{"formula": "amorphous InGaZnO4 (cooled at 3 K/ps)", "case": "O atom (bonded to 1 In, 1 Ga and 1 Zn; to 2 Ga and 1 Zn without the defect; 2.72 Å from the defect) at an O vacancy holding two H (charge +2; as one H on metal and a hydroxyl; the missing O was bonded to 1 In, 1 Ga and 1 Zn; nearest metals In at 2.0 Å, Ga at 2.0 Å, Zn at 2.5 Å, Zn at 2.9 Å and Ga at 2.9 Å)", "xc": "LAK on r2SCAN geometries", "remark": "such values missed their lab check; a learned potential made the glass", "quadrupole coupling C_Q of ¹⁷O [MHz]": 5.31}